formula, space group, system, method, remark, result
β-Si3N4, -, "vanadium substituting for silicon, overall spin moment 2 μB when the defect charge is -1, 3 μB when it is -2", HSE06, "such barriers missed their lab check, and real ones can be far lower", "classical activation energy for electron capture at charge -1, from the CC diagram 0.00 eV; Marcus-theory energy barrier to electron capture, initial charge -1 0.00 eV"
amorphous In-Ga oxide (In:Ga = 1:1), -, "Ga atom (bonded to 4 O; 4.00 Å from the defect) at an O vacancy (charge 0; the missing O was bonded to 2 In and 1 Ga; nearest metals Ga at 1.7 Å, In at 1.9 Å, In at 2.0 Å, Ga at 3.7 Å and In at 3.7 Å)", r2SCAN, such values missed their lab check; a learned potential made the glass; the structure isn't a minimum in HSE06, NQCC C_Q for Ga-71 -19.4 MHz; quadrupolar asymmetry parameter η_Q 0.57
gas-phase dissociative ionization e⁻ + Zr(NMe2)(OH) → Zr(NMe2)⁺ (rearranged) + OH + 2 e⁻, -, -, ωB97M-V//ωB97X-D3(BJ), not checked against measurements; a ground state's spin is unsure; spin-contaminated, thermochemical onset at 0 K 11.17 eV
Si3N4 on the polar faces of GaN, -, Si atom (bonded to 4 N at 1.69 to 1.74 Å; 5.0 Å into the amorphous Si3N4 from the interface at the N face (000-1) of GaN) in a stack, r²SCAN ΔSCF on HSE06 geometries, atoms' shifts narrowly missed their lab check; one small model of the interface; the frozen core made Si's shifts 12% too large in test molecules, Si 2p binding energy shift relative to the average inside the amorphous Si3N4 -0.45 eV
C on Te's site in free-standing monolayer GaTe, -, -, r²SCAN+rVV10 + spin-orbit coupling, such values missed their lab check, acceptor ionization energy (-1/0) 0.74 eV; (-1/0) defect level below the bottom of the conduction band 0.97 eV; defect level ε(0/-1) with respect to the vacuum level -4.66 eV; (-2/-1) defect level above the top of the valence band 2.35 eV; (-2/-1) defect level below the bottom of the conduction band -0.64 eV; defect level ε(-1/-2) with respect to the vacuum level -3.06 eV
Mo, Im-3m, carbon displaced off-center from the molybdenum lattice site, RPBE + defect scattering theory, -, specific residual resistivity (dilute limit) 7.67 μΩ cm per at.%
gas-phase reaction BH3(SMe2) → BH3 + Me2S, -, -, a collision-limit estimate on ωB97M(2)//PBE0-D3(BJ), not checked against measurements, upper limit of log10 k∞ (k∞ in s⁻¹) at 200 °C 5.6; upper limit of log10 k∞ (k∞ in s⁻¹) at 300 °C 7.6; upper limit of log10 k∞ (k∞ in s⁻¹) at 400 °C 9.0
bare Ru(0001), -, "HfI4 adsorbed on a full inhibitor layer of ethanol (bound by EtOH → C2H5O* + ½ H2; 5.7 per nm²), less one molecule per cell,, 1.57 nm² cell, gas at 10 Pa", transition-state theory on r²SCAN+rVV10, not checked against measurements; it binds more strongly between the inhibitors; with estimated vibrations, "log10 θ_mol,eq (fractional, non-reactive) at 250 °C -10.3"